disordered RuO₂ on Ru(0001) with an OH density of 3.8 nm⁻² (ruthenium native-oxide model), reaction Ru(EtCp)2 → C14H17Ru* + H* (by C-H scission, and then H2O leaves to the gas; Ru(EtCp)2 = bis(ethylcyclopentadienyl)ruthenium) at a full inhibitor layer of pyridine (bound by pyridine → pyridine*; 1.9 per nm²), in-plane cell area 1.57 nm² / rev-vdW-DF2//r2SCAN+rVV10 (remark: not checked against measurements; its electronic state is in doubt; one patch of a glass that a learned potential made; the reference layer relaxed to a lower form) / saddle-point energy relative to the isolated reactants 0.27 eV / reaction barrier from the adsorbed state 1.22 eV / TS energy on the inhibited surface relative to that on the uninhibited surface, each at its best site 0.46 eV / adsorbed-product state energy with respect to the isolated reactants -0.26 eV / reaction energy including product desorption, relative to the separated reactants 0.40 eV
bare Ru(0001) surface, reaction Ru(tmm)(CO)3 → C7H5O3Ru* + H* (by C-H scission; Ru(tmm)(CO)3 = tricarbonyl(trimethylenemethane)ruthenium) at a full inhibitor layer of pinacolborane (bound by HBpin → BC6H12O2* + ½ H2; 2.5 per nm²), in-plane cell area 1.57 nm² / r2SCAN+rVV10 (remark: not checked against measurements; the inhibitors move aside, over an unknown barrier; the top may be a constrained point on the way into the layer) / saddle-point energy relative to the isolated reactants 1.11 eV / TS energy on the inhibited surface relative to that on the uninhibited surface, each at its best site 4.74 eV
bare W(110) surface, reaction Hf(NMe2)4 → Hf(NMe2)3* + NMe2* (Hf(NMe2)4 = tetrakis(dimethylamido)hafnium) at a full inhibitor layer of (3-aminopropyl)triethoxysilane (bound by APTES → SiC7H18NO2* + C2H5O*; 1.3 per nm²), in-plane cell area 1.48 nm² / optB88-vdW//r2SCAN+rVV10 (remark: not checked against measurements; an unconfirmed saddle; the reference layer relaxed to a lower form) / saddle-point energy relative to the isolated reactants 2.01 eV / TS energy on the inhibited surface relative to that on the uninhibited surface, each at its best site 4.97 eV
methylated a-SiO₂ representing SiOCH, with surface densities of 2.8 nm⁻² for Si-CH₃ and 1.4 nm⁻² for OH, reaction O-H* + Mn(EtCp)2 → O-Mn(EtCp)* + EtCpH (Mn(EtCp)2 = bis(ethylcyclopentadienyl)manganese), in-plane cell area 1.45 nm² / optB88-vdW//r2SCAN+rVV10 (remark: r2SCAN+rVV10 missed its lab check on barriers; one patch of a glass that a learned potential made; the gas's spin state is unsure; the slab may have a lower form) / saddle-point energy relative to the isolated reactants -0.91 eV
pristine TiN(100), reaction [C3H3N2]* + Ru(tmm)(CO)3 → [C3H3N2]Ru(tmm)(CO)2* + CO (Ru(tmm)(CO)3 = tricarbonyl(trimethylenemethane)ruthenium) at a full inhibitor layer of imidazole (bound by imidazole → C3H3N2* + ½ H2; 3.9 per nm²), less one molecule per cell,, in-plane cell area 1.78 nm² / rev-vdW-DF2//r2SCAN+rVV10 (remark: not checked against measurements; an unconfirmed saddle) / saddle-point energy relative to the isolated reactants 0.23 eV / reaction barrier from the adsorbed state 1.27 eV
a-HfO₂ slab with 6.7 surface OH per nm², reaction GaCl3 → GaCl2* + Cl* at a full inhibitor layer of aniline (bound by aniline + OH* → C6H6N* + H2O; 4.2 per nm²), less one molecule per cell,, in-plane cell area 1.19 nm² / HSE06-D3(BJ)//r2SCAN+rVV10 (remark: not checked against measurements; one patch of a glass that a learned potential made) / saddle-point energy relative to the isolated reactants -0.86 eV / reaction barrier from the adsorbed state 0.36 eV / TS energy on the inhibited surface relative to that on the uninhibited surface, each at its best site 0.96 eV
bare TaN(100) (cubic, distorted), reaction MoO2Cl2 → MoOCl2* + O* at a full inhibitor layer of pyridine (bound by pyridine → C5H4N* + ½ H2; 5.2 per nm²), in-plane cell area 1.54 nm² / optB88-vdW//r2SCAN+rVV10 (remark: not checked against measurements; the ideal slab's distortion is peculiar to this cell; the reference layer relaxed to a lower form) / saddle-point energy relative to the isolated reactants 0.56 eV / TS energy on the inhibited surface relative to that on the uninhibited surface, each at its best site 5.38 eV / adsorbed-product state energy with respect to the isolated reactants -0.89 eV
bare Cu(100), reaction Hf(NMe2)4 → Hf(NMe2)3* + NMe2* (Hf(NMe2)4 = tetrakis(dimethylamido)hafnium) at a full inhibitor layer of butanethiol (bound by BuSH → C4H9S* + ½ H2; 5.9 per nm²), less one molecule per cell,, 1.01 nm² cell / optB88-vdW//r2SCAN+rVV10 (remark: not checked against measurements; a surface atom is drawn up, over an unknown barrier; from a constrained structure, not a true saddle; its electronic state is in doubt; the reference layer relaxed to a lower form) / saddle-point energy relative to the isolated reactants 3.05 eV / reaction barrier from the adsorbed state 3.99 eV
Si₀.₅Ge₀.₅(100) terminated with OH on the Si atom and H on the Ge atom of every dimer, on alternate sides of the row, reaction Ge-H* + MoCl5 → Ge-MoCl4* + HCl at a full inhibitor layer of (dimethylamino)trimethylsilane (bound by SiMe3(NMe2) + H* → SiC3H9* + C2H7N; 3.3 per nm²), less one molecule per cell,, in-plane cell area 1.22 nm² / r2SCAN+rVV10 (remark: not checked against measurements; an electron may have moved between the precursor and the surface; from a constrained structure, not a true saddle; one random arrangement of the alloy) / saddle-point energy relative to the isolated reactants 0.67 eV / reaction barrier from the adsorbed state 1.80 eV / TS energy on the inhibited surface relative to that on the uninhibited surface, each at its best site 1.49 eV
hydroxylated hexagonal La₂O₃(0001) (10.0 OH/nm²), reaction Ru(tmm)(CO)3 → RuC7H6O3* (in which the surface's O-H bond parts; Ru(tmm)(CO)3 = tricarbonyl(trimethylenemethane)ruthenium), in-plane cell area 1.20 nm² / rev-vdW-DF2//r2SCAN+rVV10 (remark: r2SCAN+rVV10 missed its lab check on barriers; the slab has a lower form; the surface has many forms, and lower ones may exist) / saddle-point energy relative to the isolated reactants -0.01 eV
bare Co(0001) surface, reaction Hf(NMe2)4 → C8H23HfN4* + H* (by C-H scission; Hf(NMe2)4 = tetrakis(dimethylamido)hafnium) at a full inhibitor layer of butanal (bound by butanal → C4H7O* + ½ H2; 6.1 per nm²), in-plane cell area 1.47 nm² / rev-vdW-DF2//r2SCAN+rVV10 (remark: not checked against measurements; a structure isn't fully relaxed; from a constrained structure, not a true saddle; the inhibitors move aside, over an unknown barrier) / saddle-point energy relative to the isolated reactants 4.88 eV / reaction barrier from the adsorbed state 5.39 eV
w-CoO(0001) with a bridging OH density of 5.7 × 10¹⁴ cm⁻² (Co native oxide model), reaction [C2H3O2]* + MoCl5 → Cl* + [C2H3O2]MoCl4* at a full inhibitor layer of acetic acid (bound by AcOH + OH* → C2H3O2* + H2O; 5.7 per nm²), in-plane cell area 1.40 nm² / optB88-vdW//r2SCAN+rVV10 (remark: not checked against measurements; from a constrained structure, not a true saddle; its electronic state is in doubt; the top may be a constrained point on the way into the layer; this method nearly closes the oxide's gap) / saddle-point energy relative to the isolated reactants 0.21 eV
wurtzite ZnO(0001) surface hydroxylated with 5.6 OH/nm² at bridging sites, reaction Ru(tmm)(CO)3 → Ru(tmm)(CO)2* + CO (Ru(tmm)(CO)3 = tricarbonyl(trimethylenemethane)ruthenium) at a full inhibitor layer of (dimethylamino)trimethylsilane (bound by SiMe3(NMe2) + H* → SiC3H9* + C2H7N; 2.8 per nm²), in-plane cell area 1.44 nm² / r2SCAN+rVV10 (remark: not checked against measurements; a structure isn't fully relaxed; from a constrained structure, not a true saddle; the polar slab has an unscreened field) / saddle-point energy relative to the isolated reactants 2.90 eV / reaction barrier from the adsorbed state 3.28 eV / TS energy on the inhibited surface relative to that on the uninhibited surface, each at its best site 2.38 eV
Mo(110)-(2×1)-O (0.5 ML, threefold hollow sites), reaction [C4H9S]* + Ru(tmm)(CO)3 → [C4H9S]Ru(tmm)(CO)2* + CO (Ru(tmm)(CO)3 = tricarbonyl(trimethylenemethane)ruthenium) at a full inhibitor layer of butanethiol (bound by BuSH → C4H9S* + ½ H2; 5.0 per nm²), less one molecule per cell,, in-plane cell area 1.82 nm² / rev-vdW-DF2//r2SCAN+rVV10 (remark: not checked against measurements; a higher saddle may lie on the way; an unconfirmed saddle; the reference layer relaxed to a lower form) / saddle-point energy relative to the isolated reactants 1.94 eV / reaction barrier from the adsorbed state 2.33 eV
amorphous MoO₃ with 4.1 OH/nm² (model of the native oxide on Mo), reaction O-H* + Ru(EtCp)2 → O-Ru(EtCp)* + EtCpH (Ru(EtCp)2 = bis(ethylcyclopentadienyl)ruthenium) at a full inhibitor layer of aniline (bound by aniline + OH* → C6H6N* + H2O; 2.7 per nm²), less one molecule per cell,, in-plane cell area 1.46 nm² / rev-vdW-DF2//r2SCAN+rVV10 (remark: not checked against measurements; an unconfirmed saddle; one patch of a glass that a learned potential made) / saddle-point energy relative to the isolated reactants -0.47 eV / reaction barrier from the adsorbed state 0.37 eV / TS energy on the inhibited surface relative to that on the uninhibited surface, each at its best site -0.48 eV
β-Si3N4(0001) with 6.0 Si-H and 6.0 NH per nm², reaction Si-H* + MoCl5 → Si-Cl* + MoHCl4, 1.50 nm² cell / HSE06-D3(BJ)//r2SCAN+rVV10 (remark: r2SCAN+rVV10 missed its lab check on barriers) / saddle-point energy relative to the isolated reactants -0.08 eV
bare WC(0001) with W termination, reaction Ru(EtCp)2 → C14H17Ru* + H* (by C-H scission; Ru(EtCp)2 = bis(ethylcyclopentadienyl)ruthenium) at a full inhibitor layer of (dimethylamino)trimethylsilane (bound by SiMe3(NMe2) → SiC4H12N* + CH3*; 1.1 per nm²), in-plane cell area 0.88 nm² / rev-vdW-DF2//r2SCAN+rVV10 (remark: not checked against measurements; an unconfirmed saddle) / saddle-point energy relative to the isolated reactants -0.08 eV / TS energy on the inhibited surface relative to that on the uninhibited surface, each at its best site 2.39 eV